Simulation summary

| Compound | Space group | Theory | Result |
|---|---|---|---|
| CsCu5S3 | Pmma | r2SCAN meta-GGA | second-order elastic constant C11 83.0 GPa; second-order elastic constant C12 27.9 GPa; second-order elastic constant C13 27.6 GPa; second-order elastic constant C22 98.8 GPa; second-order elastic constant C23 25.2 GPa; second-order elastic constant C33 47.0 GPa |
| tetragonal Ga2Ag7Mg3 | No. 139 | r2SCAN meta-GGA | average net Bader charge per Mg atom 1.58 e; average net Bader charge per Ag atom -0.61 e; average net Bader charge per Ga atom -0.24 e |
| monoclinic Y2NI3 | No. 12 | r²SCAN+rVV10 | formation enthalpy -1.72 eV atom⁻¹ |
| cubic BiCa2O4 | No. 227 | r2SCAN meta-GGA | average net Bader charge per Ca atom 1.57 e; average net Bader charge per Bi atom 2.04 e; average net Bader charge per O atom -1.29 e |
| cubic CaGeF6 | No. 225 | r2SCAN meta-GGA | conduction-band density-of-states effective mass 0.68 m_e; conduction band effective density of states Nc at 300 K 1.4e+19 cm⁻³; splitting between the lowest and second-lowest conduction bands 2.86 eV; hole mass 5.9 m_e; hole density-of-states effective mass 22 m_e; effective density of states in the valence band at 300 K 2.6e+21 cm⁻³ |
| rhombohedral Na2RbSbBr6 | No. 146 | r²SCAN+rVV10 | mean energy of the filled bromine 4p states measured from the valence band edge -1.58 eV |
| monoclinic Ni3K2F8 | No. 12 | r²SCAN+U shifted to the HSE06 gap | long-wavelength refractive index 1.45; high-frequency dielectric constant 2.10; optical constant n at 589 nm 1.46; optical anisotropy Δn in the long-wavelength limit 0.014; birefringence value (Δn) at λ = 589 nm 0.015; Abbe value 77 |
| tetragonal In8RhY2 | No. 123 | r2SCAN meta-GGA | real part ε1 of the complex permittivity for 633 nm light -5.3; imaginary dielectric function ε2(633 nm) 28 |
| NaBaTbBr6 | P-31c | r²SCAN+rVV10 shifted to the HSE06 gap | long-wavelength refractive index 1.77; high-frequency dielectric constant 3.12; optical constant n at 589 nm 1.80; optical anisotropy Δn in the long-wavelength limit 0.005; birefringence value (Δn) at λ = 589 nm 0.005; Abbe value 31 |
| triclinic C12H17NO5S | No. 2 | r²SCAN+rVV10 | E above hull 191 meV per atom; cohesive energy 4.63 eV atom⁻¹; crystal density 1.52 g/cm3 |
| KPaO2S | P4mm | r²SCAN shifted to the HSE06 gap + SOC | optical absorption edge at 1 μm⁻¹ (direct transitions only) 3.65 eV; calculated absorption edge offset above Eg 0.40 eV; optical absorption edge at 10 μm⁻¹ (direct transitions only) 3.85 eV; direct absorption coefficient at 589 nm 0.00 per μm; ideal solar cell efficiency η (thickness L = 0.5 μm, direct absorption) 0.6 % |
| tetragonal Al2Ir2Mg | No. 127 | r2SCAN meta-GGA | unscreened Drude plasma frequency ħω_p 5.31 eV; minimum unscreened ħω_p over polarizations 4.68 eV; lowest plasmon energy 20.99 eV; −ε1/ε2 at 633 nm 0.58; solar absorptance of an opaque sample 39 %; fraction of daylight transmitted by a 10-nm-thick film 35 % |